Simulation summary

transition-state theory on rev-vdW-DF2//r2SCAN+rVV10 run on bare Si(100), with buckled dimers (p(2×2)), reaction N2H4 → NHNH2* + H* (dissociative adsorption), computational cell spanning 1.18 nm^2 (remark: r2SCAN+rVV10 missed its lab check on barriers) finished: log10 of the rate constant of crossing the barrier in s⁻¹ (from the adsorbed state, 100 °C) = 4.9, log10 of the rate constant of crossing the barrier in s⁻¹ (from the adsorbed state, 200 °C) = 6.5, log10 of the rate constant of crossing the barrier in s⁻¹ (from the adsorbed state, 300 °C) = 7.6, log10 of the rate constant of crossing the barrier in s⁻¹ (from the adsorbed state, 400 °C) = 8.3
transition-state theory on HSE06-D3(BJ)//r2SCAN+rVV10 run on hydrogen-terminated Si(001)-2×1 surface, reaction Ge2H6(g) + H* → GeH3* + GeH4(g) (exchange with a surface group; the molecule's Ge atom gives one of its own H atoms to the leaving group, and takes the surface's) at a surface Ge atom next to Si, 2.36 nm² simulation cell (remark: not checked against measurements) finished: log10 of the rate constant of crossing the barrier in s⁻¹ (from the adsorbed state, 800 °C) = 6.1, log10 of the rate constant of crossing the barrier in s⁻¹ (from the adsorbed state, 1000 °C) = 7.4
transition-state theory on r2SCAN+rVV10 run on α-cristobalite SiO2(101) terminated by 4.9 non-geminal single silanol groups per nm², reaction O-H* + W(NtBu)2(NMe2)2 → O-W(NtBu)2(NMe2)* + HNMe2 (first ligand exchange), 1.63 nm² simulation cell (remark: this method missed its lab check on barriers) finished: log10 of the rate constant of crossing the barrier in s⁻¹ (from the adsorbed state, 100 °C) = 11.4, log10 of the rate constant of crossing the barrier in s⁻¹ (from the adsorbed state, 200 °C) = 11.7, log10 of the rate constant of crossing the barrier in s⁻¹ (from the adsorbed state, 300 °C) = 11.9, log10 of the rate constant of crossing the barrier in s⁻¹ (from the adsorbed state, 400 °C) = 12.1